Computed values

Formula & Case & Theory & Remark & Cl self-force constant along the softest principal axis [eV/Å²] & Middle eigenvalue of the on-site force-constant matrix of Cl [eV/Å²] & on-site force constant of Cl along the stiffest direction [eV/Å²] \\
\hline
4H-silicon carbide & Cl substituting for C (Cl_C), 4H, hexagonal C site, charge state -1 & HSE06 hybrid DFT & from a small supercell, whose images affect the defect strongly & 7.2 & 12.3 & 13.3 \\